HSE06 gives Ag3AlB8 (P6/mmm, #191) a formation energy of 0.36 eV/atom.
r2SCAN gives HfSn4V4Zr3 (Amm2, #38) a formation energy of -0.31 eV/atom.
LDA gives K2O6TaZr (Fm-3m, #225) a formation energy of -2.92 eV/atom.
r²SCAN+SOC gives AsNbSi3Ta (Cm, #8) (remark: doubtful: it includes the strain energy of another functional's geometry) a formation energy of -0.12 eV/atom.
r2SCAN gives LaTa2Ru3 (P4/mmm) a formation energy of -0.38 eV/atom.
PBEsol predicts that CsKPdH2 (R3m) has a formation energy of -0.23 eV/atom.
Experimentally, Si2V (P6222) has a formation enthalpy of -125.52 kJ/mol (298 K). rSCAN predicts that Si2V (Fddd, #70) (remark: doubtful: it includes the strain energy of another functional's geometry) has a formation energy of -0.42 eV/atom.
MS1 gives As2In4PSb (I-4, #82) a formation energy of -0.20 eV/atom.
MS0 gives In7P5Sb2 (R3m, #160) (remark: doubtful: it includes the strain energy of another functional's geometry) a formation energy of -0.17 eV/atom.
OFR2 gives Au3BiSe4 (C2/m, #12) a formation energy of -0.12 eV/atom.
RPA@r²SCAN gives Co3IrNb2 (R-3m, #166) a formation energy of -0.21 eV/atom.
PET-OMAD-S (machine-learned potential) gives Au2BaSn2 (I4/mmm, #139) a formation energy of -0.59 eV/atom.
PBEsol predicts that K2SnTe4Zn (I-42m, #121) has a formation energy of -0.60 eV/atom.
WC gives La3O10Pd4Y (Pm, #6) (remark: doubtful: it includes the strain energy of another functional's geometry) a formation energy of -2.23 eV/atom.
PBEsol+D3(BJ) gives ordered Zn0.5Cd0.5Te (Cm, #8) a formation energy of -0.29 eV/atom.
PBEsol predicts that LaAgMg4In (P4/mmm) has a formation energy of -0.22 eV/atom.
PBEsol predicts that BrCs2INa2Se (I4mm, #107) has a formation energy of -1.38 eV/atom.
r2SCAN predicts that InLa2NY (P4/mmm, #123) has a formation energy of -1.09 eV/atom.
HSE06 gives As2BaCoRh (I-4m2, #119) a formation energy of -0.70 eV/atom.
r2SCAN predicts that Ga2Ru3Zn (P4/mmm, #123) has a formation energy of -0.18 eV/atom.
WC gives Al2TaW5 (P-4m2, #115) (remark: doubtful: it includes the strain energy of another functional's geometry) a formation energy of -0.13 eV/atom.
LDA predicts that AlCuNi (Imm2, #44) has a formation energy of -0.38 eV/atom.
RPA@r²SCAN predicts that Al2SiZr (I4/mmm, #139) (remark: doubtful: it includes the strain energy of another functional's geometry) has a formation energy of -0.46 eV/atom.
HSE06+D3(BJ) predicts that ScBi3Se4Cl4 (Cm) has a formation energy of -1.08 eV/atom.
LDA gives Br6CdIrRb (P312, #149) a formation energy of -1.06 eV/atom.
PBEsol gives CaMgGe (F-43m) a formation energy of -0.51 eV/atom.
PET-OMat-S (machine-learned potential) gives Al2Rh3Y (P6/mmm, #191) a formation energy of -0.89 eV/atom.
AM05 predicts that RbMgBiCl6 (P312) (remark: doubtful: it includes the strain energy of another functional's geometry) has a formation energy of -1.51 eV/atom.
LDA predicts that Cd2S3SeZn2 (Amm2, #38) (remark: doubtful: it includes the strain energy of another functional's geometry) has a formation energy of -0.70 eV/atom.
optPBE-vdW predicts that Ag2LaSb2Sr (P-3m1, #164) has a formation energy of -0.76 eV/atom.
optPBE-vdW gives Mg3RuNi2In3 (P-62m) a formation energy of -0.06 eV/atom.
HSE06+D3(BJ) predicts that Li2Bi2O2SSe (P4mm) (remark: doubtful: it includes the strain energy of another functional's geometry) has a formation energy of -1.24 eV/atom.